| Compound | Space group | Case | Method | Remark | Result |
|---|---|---|---|---|---|
| wurtzite GaN doped with 25% Gd on the cation sites | - | stress-free, one quasi-random Ga36Gd12N48 cell, lowest unconstrained path found for polarization reversal in 48 formula units | HSE06 on r2SCAN+rVV10 geometries | not checked against measurements | ferroelectric switching barrier 76.1 meV per formula unit |
| gaseous CF3NO | - | name: trifluoronitrosomethane | ωB97M-V//ωB97X-D3(BJ) | not checked against measurements | EA_vert 0.84 eV; anion VDE 2.64 eV |
| clean W(110) | - | surface W atom (bonded to H and 10 W; level with the adsorbate-free surface's top heavy atom; one of 2 alike) beside reacted PH3 (split into HP (on W) and 2 × H (on W)), coverage 0.88 per nm² | RPBE ΔSCF on r2SCAN+rVV10 geometries | its lab check passed, but had no case like this; other products may be lower | W 4f7/2 BE (vs. E_F, one-point calibration to experiment) 31.21 eV; W 4f7/2 binding energy shift relative to the substrate peak -0.18 eV |
| the aqueous cleavage of the Si-C bond of Si(OSiH3)2(OH)-CH3 (a cluster model of a low-k organosilicate) by HF | - | 3 further explicit waters, etchant at 1 mol/L, associative path | ωB97M-V/C-PCM//B3LYP-D4 | this method missed its lab check; the change with temperature is unreliable | base-10 logarithm of the per-bond Eyring rate in s⁻¹ at 80 °C and an etchant concentration of 1 mol L⁻¹ -14.9 |
| clean stepped Si(001)-2×1 with rebonded SB steps | - | reaction GeH4(g) → GeH3* + H* (dissociative adsorption) at two neighbouring rebonded atoms at a step's foot (bare Si and bare Si), 4.73 nm² cell | transition-state theory on HSE06-D3(BJ)//r2SCAN+rVV10 | r2SCAN+rVV10 missed its lab check on barriers; the steps were kept buckled, though a level form with spins is lower in some methods | log₁₀ of the rate of crossing the barrier from the gas, per free site, in s⁻¹, at p = 1 Torr and T = 600 °C 4.6; log₁₀ of the rate of crossing the barrier from the gas, per free site, in s⁻¹, at p = 1 Torr and T = 800 °C 4.3; log₁₀ of the rate of crossing the barrier from the gas, per free site, in s⁻¹, at p = 1 Torr and T = 1000 °C 4.2 |
| HfPdGe | P21/m | r2SCAN structure, axes b < a < c | r²SCAN | - | v_F (Fermi-surface average) 3.19 ×10⁵ m/s |
| capture of a free electron by vapor-phase Cr(CO)4 with dissociation to Cr(CO)3⁻ + CO | - | - | ωB97M-V//ωB97X-D3(BJ) | not checked against measurements; the double hybrid and the other functionals disagree; a ground state's spin is unsure | thermochemical reaction threshold ΔE(0 K) 0.15 eV |
| non-crystalline In-Zn oxide of metal composition In:Zn = 1:1 | - | In atom (neighbours O at 2.11, 2.15, 2.25 and 2.31 Å; H at 1.80 Å; nearest metal Zn at 3.06 Å; 1.8 Å from the defect) at an O vacancy holding one H (charge -1; as H on metal; the missing O was bonded to 2 In and 1 Zn; nearest metals In at 1.9 Å, Zn at 2.1 Å, In at 2.2 Å, In at 3.2 Å and Zn at 3.6 Å) | LAK on r2SCAN geometries | such values missed their lab check, which had only other elements; a learned potential made the glass; the structure isn't a minimum in HSE06; it may ionize in a larger cell; metals trap two of the electrons, and in HSE06 such forms are almost never as stable as charge +1 | indium-115 quadrupolar coupling C_Q 242 MHz; EFG asymmetry parameter η 0.87 |